* non-crystalline SiO2 with 4.1 surface OH groups per square nanometer, reaction O-[C3H9Si]* + HfCp2Me2 → O-Hf(C5H5)2Me* + [C3H9Si]Me (HfCp2Me2 = bis(cyclopentadienyl)dimethylhafnium) at a full inhibitor layer of (dimethylamino)trimethylsilane (bound by SiMe3(NMe2) + H* → SiC3H9* + C2H7N; 2.8 per nm²), lateral cell area 1.45 nm², under 10 Pa of gas: transition-state theory on rev-vdW-DF2//r2SCAN+rVV10 (remark: not checked against measurements; a higher saddle may lie on the way; from a constrained structure, not a true saddle; one patch of a glass that a learned potential made; the slab has a lower form; with estimated vibrations) log10(r_net / s⁻¹) per site at 150 °C, competing reactions neglected -32.4, log10(r_net / s⁻¹) per site at 250 °C, competing reactions neglected -26.6, log10(r_net / s⁻¹) per site at 350 °C, competing reactions neglected -22.6